{"compound": "monoclinic YScTaNbO₈", "space_group": "P2", "method": "DFT-r2SCAN", "energy of mixing from YScTa2O8 and YScNb2O8 in the P2 structure [meV/atom]": 0.986}